## the reaction SiHCl3* → SiCl3* + H* on Ru(0001)
optB88-vdW//rev-vdW-DF2 results
remark: the same calculation in rev-vdW-DF2 missed its lab check; it probably has a faster way to split; the saddle is mainly another motion than the bond's breaking
activation energy (E_a) relative to the adsorbed reactant state: 0.10 eV
E_a,app (from the gas-phase reactant): -0.50 eV